Simulation summary

Calculations on CoRh4PtNi2 in Cm with r2SCAN yield a mean separation ⟨d⟩ between cobalt and its 12 closest neighbors of 2.610 Å and a mean separation ⟨d⟩ between rhodium and its 12 closest neighbors of 2.644 Å.

With r2SCAN, we obtain for Mn2CoNi12 in No. 12 a mean separation ⟨d⟩ between cobalt and its 12 closest neighbors of 2.504 Å and a mean separation ⟨d⟩ between manganese and its 12 closest neighbors of 2.513 Å.

Calculations on Mn2Co2Ni5 in No. 12 with r2SCAN yield a mean separation ⟨d⟩ between cobalt and its 12 closest neighbors of 2.539 Å.

Calculations on RuRhCo2Ni in No. 8 with r2SCAN yield a mean separation ⟨d⟩ between cobalt and its 12 closest neighbors of 2.577 Å and a mean separation ⟨d⟩ between nickel and its 12 closest neighbors of 2.576 Å.

Calculations on CoPdPt2Cu10 in Pm with PBEsol yield a mean separation ⟨d⟩ between cobalt and its 12 closest neighbors of 2.582 Å and a mean separation ⟨d⟩ between palladium and its 12 closest neighbors of 2.596 Å.

With r2SCAN, we obtain for CoNi5Cu10 in Cmmm a mean separation ⟨d⟩ between cobalt and its 12 closest neighbors of 2.512 Å.

Calculations on TiCo7Ni in No. 44 with PBEsol yield a mean separation ⟨d⟩ between cobalt and its 12 closest neighbors of 2.473 Å.

With PBEsol, we obtain for Ni10Au2In3Co in No. 47 a mean separation ⟨d⟩ between cobalt and its 12 closest neighbors of 2.564 Å.

With r2SCAN, we obtain for WCo7Rh in No. 44 a mean separation ⟨d⟩ between cobalt and its 12 closest neighbors of 2.541 Å.

With r2SCAN, we obtain for RuCoCu4Au3 in Imm2 a mean separation ⟨d⟩ between cobalt and its 12 closest neighbors of 2.701 Å.

Calculations on Co3Ni2Ag3 in Cmmm with PBEsol yield a mean separation ⟨d⟩ between cobalt and its 12 closest neighbors of 2.615 Å.

With r2SCAN, we obtain for RuCo2Cu4Au2 in No. 71 a mean separation ⟨d⟩ between cobalt and its 12 closest neighbors of 2.670 Å.